Simulation summary

- pristine CoSi2(111) terminated by a complete Si–Co–Si triple layer, surface Si atom (bonded to 3 Co and 2 Si, and to N of the adsorbate; level with the adsorbate-free surface's top heavy atom) beside reacted trisilylamine (split into H7NSi3 (on Co and Si), H (on Co) and H (on Co and Si)), surface coverage 0.91 nm⁻²: PBEsol ΔSCF on r2SCAN+rVV10 geometries (remark: its lab check passed, but had no case like this; other products may be lower) Si 2p3/2 core-level binding energy relative to EF (calibrated against one experimental peak) 99.97 eV, Si 2p3/2 binding energy shift relative to the substrate peak 0.40 eV
- bare C54-TiSi2(001), Si atom (in C3H9Si; bonded to 3 C, and to Si of the surface) of reacted SiHMe3 (split into C3H9Si (on Si and Ti) and H (on Si and Ti)), coverage 0.64 per nm²: RPBE ΔSCF on r2SCAN+rVV10 geometries (remark: its lab check passed, but had no case like this; the thin slab distorts; the surface is metastable, as it has a lower form; other products may be lower) Si 2p3/2 core-level binding energy relative to EF (calibrated against one experimental peak) 100.17 eV, Si 2p3/2 binding energy shift relative to the substrate peak 1.09 eV
- clean (-111) face of ZrO2 in the monoclinic phase, Si atom (in SiH3; bonded to 3 H, and to O of the surface) of reacted trisilylamine (split into SiH3 (on O) and H6NSi2 (on Zr)), surface coverage 0.75 nm⁻²: r2SCAN ΔSCF on r2SCAN+rVV10 geometries (remark: its lab check passed, but had no case like this; other products may be lower) Si 2p3/2 XPS binding energy referred to the vacuum level of the surface before adsorption and calibrated to a single measured peak 106.44 eV
- pristine Ru(0001), Si atom (in H3NSi3; bonded to H and N, and to 3 Ru of the surface) of reacted trisilylamine (split into H6NSi3 (on Ru) and 3 × H (on Ru)), surface coverage 0.99 nm⁻²: PBEsol ΔSCF on r2SCAN+rVV10 geometries (remark: its lab check passed, but had no case like this; other products may be lower) Si 2p3/2 core-level binding energy relative to EF (calibrated against one experimental peak) 100.05 eV
- clean (100) surface of silicon with p(2×2) ordering of buckled dimers, Si atom (bonded to 2 H and 2 N, and to Si of the surface) of intact adsorbed SiH2(NMe2)2, surface coverage 0.85 nm⁻²: r2SCAN ΔSCF on r2SCAN+rVV10 geometries (remark: its lab check passed, but had no case like this; partly dissociated, with a bond stretched by over 18%) Si 2p3/2 XPS binding energy referred to the vacuum level of the surface before adsorption and calibrated to a single measured peak 105.59 eV, Si 2p3/2 binding energy shift relative to the substrate peak 1.34 eV, Si 2p3/2 CLS in the initial-state approximation, relative to the substrate peak 0.81 eV, final-state component of the Si 2p3/2 CLS (referenced to the substrate line) 0.53 eV
- hydrogen-terminated 4H-SiC(0001) with a single Si–H bond on every outermost Si atom, surface Si atom (bonded to 3 C, and to Hf of the adsorbate; 0.2 Å above the adsorbate-free surface's top heavy atom) beside the adsorbed product of the step Si-H* + Hf(NMe2)4 → Si-Hf(NMe2)3* + HNMe2, surface coverage 1.02 nm⁻²: r2SCAN ΔSCF on r2SCAN+rVV10 geometries (remark: its lab check passed, but had no case like this; the product may have lower forms) Si 2p3/2 XPS binding energy referred to the vacuum level of the surface before adsorption and calibrated to a single measured peak 104.75 eV, Si 2p3/2 binding energy shift relative to the substrate peak -0.88 eV, Si 2p3/2 CLS in the initial-state approximation, relative to the substrate peak -0.68 eV, final-state component of the Si 2p3/2 CLS (referenced to the substrate line) -0.20 eV
- bare Pnma-NiSi(010) (shortest cell edge along b), surface Si atom (bonded to 4 Ni and Si, and to O of the adsorbate; level with the adsorbate-free surface's top heavy atom) beside reacted MoOCl4 (split into Cl3MoO (on Ni and Si) and Cl (on Si)), surface coverage 0.89 nm⁻²: PBEsol ΔSCF on r2SCAN+rVV10 geometries (remark: its lab check passed, but had no case like this; the thin slab distorts; the surface is metastable, as it has a lower form; other products may be lower) Si 2p3/2 core-level binding energy relative to EF (calibrated against one experimental peak) 99.98 eV, Si 2p3/2 binding energy shift relative to the substrate peak 0.22 eV
- clean β-Si3N4(0001) surface, surface Si atom (bonded to 3 N, and to N of the adsorbate; 0.2 Å below the adsorbate-free surface's top heavy atom; one of 2 alike) beside the adsorbed product of the step Hf(NEtMe)4 → Hf(NEtMe)3* + NEtMe*, surface coverage 0.67 nm⁻²: HSE06 ΔSCF on r2SCAN+rVV10 geometries (remark: its lab check passed, but had no case like this; the surface is metastable, as it has a lower form; the product may have lower forms) Si 2p3/2 XPS binding energy referred to the vacuum level of the surface before adsorption and calibrated to a single measured peak 107.35 eV, Si 2p3/2 binding energy shift relative to the substrate peak 0.53 eV